Computed values

Calculations on gadolinium-doped GaN, hexagonal BN-like polymorph with planarity enforced, 16.7% cation-site doping (wz (0001) in-plane lattice, ε∥ = 0%, 1 SQS, Ga40Gd8N48) with r²SCAN+rVV10 yield an effective coordination number of Ga of 3.2, a mean bond length of Ga of 1.870 Å, an effective coordination number of Gd of 4.1, a mean bond length of Gd of 2.222 Å, an effective coordination number of N of 2.8 and a mean bond length of N of 1.883 Å. With harmonic transition-state theory on r²SCAN+rVV10//rev-vdW-DF2, we obtain for *TiI4 + *AlI2 → *AlI3 + *TiI3 on Al-terminated Al3Ti(110) (remark: the same calculation in rev-vdW-DF2 missed its lab check on barriers; may include the slab's own magnetism; close to its periodic image, so may depend on the cell's size; further bonds break past the saddle) a log10 of the forward rate constant in s⁻¹ (200 °C, per site at unit coverages) of 9.5, a log10 of the forward rate constant in s⁻¹ (300 °C, per site at unit coverages) of 10.0, a log10 of the forward rate constant in s⁻¹ (400 °C, per site at unit coverages) of 10.4 and a log10 of the backward rate constant in s⁻¹ (300 °C, per site at unit coverages) of 9.5. With DD-PBE0 on HSE06 geometries, we obtain for manganese replacing silicon (MnSi) in β-silicon nitride [P63/m, #176] (charge -1, spin 2, about Cs symmetry, nucleus: Si with 4 N at 1.69 to 1.75 Å, 3.1 Å from the atom with the most spin, mean of 2 alike) (remark: the isotropic part lacks core polarization) an isotropic ²⁹Si hyperfine coupling a of -5.16 MHz and an axial ²⁹Si hyperfine coupling b (A∥ = a + 2b) of -0.65 MHz. With transition-state theory on r²SCAN+rVV10, we obtain for the reaction [C6H6N]* + Mo(MeCp)(CO)2(NO) → [C6H6N]Mo(MeCp)(CO)(NO)* + CO (Mo(MeCp)(CO)2(NO) = dicarbonyl(methylcyclopentadienyl)(nitrosyl)molybdenum) at a full inhibitor layer of aniline (bound by aniline + OH* → C6H6N* + H2O; 4.5 per nm²) on amorphous Al2O3 surface with an OH density of 7.2 nm⁻² (in-plane cell area 1.11 nm², pressure of the gas 10 Pa) (remark: not checked against measurements; from a constrained structure, not a true saddle; one patch of a glass that a learned potential made; the final products' energy is unknown; the slab has a lower form; with estimated vibrations) a log10 of the net rate per site in s⁻¹, ignoring competing reactions (150 °C) of -53.3, a log10 of the net rate per site in s⁻¹, ignoring competing reactions (250 °C) of -43.7 and a log10 of the net rate per site in s⁻¹, ignoring competing reactions (350 °C) of -37.1. With r2SCAN, we obtain for an O vacancy holding one H in amorphous In-Ga-Zn oxide (In:Ga:Zn = 1:3:2) (charge 0, with H bonded to Ga at 1.67 Å, In at 2.12 Å, and 2.55 Å from the nearest O) (remark: a learned potential made the glass) a Bader charge of H of -0.49 e. Calculations on the molecular N2 interstitial defect in low-density a-InGaZnO4 (5.53 g/cc) (relative to N2 gas with EF at the conduction band minimum, for a void-adjacent site whose q = 0 configuration is molecular N2 with neither N metal-bound) with r2SCAN (remark: a learned potential made the glass; not checked against measurements; without dispersion; one site in one model) yield a formation energy (charge 0) of 0.47 eV. With r²SCAN+rVV10//rev-vdW-DF2, we obtain for a layer of adsorbed NH3 on Si-terminated HfSi(210) (lattice parameters b < c < a) (slab cell with a surface area of 1.07 nm²) (remark: not checked against measurements) a mean adsorption energy per adsorbate (negative if bound) (6.5 per nm²) of -0.85 eV and a mean adsorption energy per adsorbate (negative if bound) (7.5 per nm²) of -0.77 eV. Calculations on a neutral He atom interacting with a neutral Pd atom in vacuum (best candidate found for the electronic ground state) with scalar-relativistic r²SCAN yield a highest occupied orbital energy (1.3 Å apart) of -4.94 eV, a highest occupied orbital energy (1.4 Å apart) of -4.77 eV, a highest occupied orbital energy (1.5 Å apart) of -4.62 eV, a highest occupied orbital energy (1.6 Å apart) of -4.48 eV, a highest occupied orbital energy (1.8 Å apart) of -4.27 eV and a highest occupied orbital energy (2 Å apart) of -4.13 eV. Calculations on the reaction Hf(OiPr)4 → C12H27HfO4* + H* (by C-H scission; Hf(OiPr)4 = tetraisopropoxohafnium) on Ru(0001) (clean surface) (in-plane cell area 1.57 nm²) with optB88-vdW//r²SCAN+rVV10 (remark: r2SCAN+rVV10 missed its lab check on barriers) yield an activation barrier (from the adsorbed state) of 0.77 eV and a transition-state energy (relative to the separated reactants) of -2.13 eV. With LAK, we obtain for Ti2Ni-type Hf2Rh (geometry optimized at the r²SCAN level) a product ρλ of resistivity and mean free path (constant mean free path) of 22.3 ×10⁻¹⁶ Ω m². With harmonic transition-state theory on optB88-vdW//rev-vdW-DF2, we obtain for CCHCHCHCC(a) → CCHCHCHC(a) + C(a) on the iridium (111) surface (remark: the same calculation in rev-vdW-DF2 missed its lab check on barriers) a log10 of the forward rate constant in s⁻¹ (200 °C) of 3.0, a log10 of the forward rate constant in s⁻¹ (300 °C) of 4.8, a log10 of the forward rate constant in s⁻¹ (400 °C) of 6.0 and a log10 of the backward rate constant in s⁻¹ (300 °C, per site at unit coverages) of 0.6. With rev-vdW-DF2, we obtain for CpH adsorbed on Si-terminated Mo3Si(110) a zero-point energy change on adsorption of 0.01 eV, a net Bader charge on the adsorbate of -1.38 e, a work function change on adsorption (one adsorbate per 1.35 nm²) of -0.45 eV and a highest harmonic wavenumber of the adsorbate of 3004 cm-1.